Computed values

We ran TASK on an O vacancy with added Cl near the interface of orthorhombic Hf0.5Zr0.5O2(100) on amorphous Al2O3 (d_int = 0.0 Å (in a-Al2O3, from interface #1)) (remark: one site in one model; the same calculation in HSE06 missed its lab check) and found that its ε(+2/+1) − E_VBM (orthorhombic Hf0.5Zr0.5O2) is 0.59 eV, its ε(+1/-1) − E_VBM (orthorhombic Hf0.5Zr0.5O2) is 4.84 eV and its ε(-1/-2) − E_VBM (orthorhombic Hf0.5Zr0.5O2) is 5.13 eV.